Simulation summary

According to DFT (PBE), GdPd2P2 in I4/mmm, No. 139 (on the lattice of CaPd2P2) has a mean distance to the nearest neighbour of 2.503 Å and a mean distance from the Gd site to its 16 nearest neighbours of 3.179 Å.

At the DFT (PBEsol) level, cadmium monosulfide in P63mc, No. 186 (on the lattice of CdSe) shows a mean distance to the nearest neighbour of 2.635 Å and a mean distance from the S site to its 4 nearest neighbours of 2.638 Å.

According to DFT (PBE), Ta2NbN3 in P-6m2, No. 187 (+1.6% uniaxial strain along [1-100], other dimensions held) has a mean distance to the nearest neighbour of 2.240 Å, a shortest distance from N to its first shell of neighbours of 2.236 Å and a longest distance from N to its first shell of neighbours of 2.261 Å.

At the DFT (PBEsol) level, GeSi2O6 in C222, No. 21 (-1.5% biaxial strain in the (001) plane, other dimensions held) shows a mean distance to the nearest neighbour of 1.621 Å, a shortest distance from Si to its first shell of neighbours of 1.604 Å and a longest distance from Si to its first shell of neighbours of 1.612 Å.

At the DFT (PBEsol) level, Co3Al2GeO8 in Imm2 (-2.25% uniaxial strain along [100], other dimensions held) shows a mean distance to the nearest neighbour of 1.857 Å, a shortest distance from Ge to its first shell of neighbours of 1.815 Å and a longest distance from Ge to its first shell of neighbours of 1.835 Å.

At the DFT (PBE) level, CuPt-ordered InGaP2 in R3m, No. 160 (+2% biaxial strain in the (0001) plane, other dimensions held) shows a mean distance to the nearest neighbour of 2.461 Å, a shortest distance from Ga to its first shell of neighbours of 2.393 Å and a longest distance from Ga to its first shell of neighbours of 2.497 Å.

According to DFT (PBE), ScSbO4 in Cmmm (+1.8% shear strain between [001] and [010]) has a mean distance to the nearest neighbour of 2.018 Å, a shortest distance from O to its first shell of neighbours of 1.976 Å and a longest distance from O to its first shell of neighbours of 2.180 Å.

At the DFT (PBEsol) level, BiGaS3 in P21/m, No. 11 (on the lattice of BiInS3) shows a mean distance to the nearest neighbour of 2.383 Å and a mean distance from the Ga site to its 6 nearest neighbours of 2.636 Å.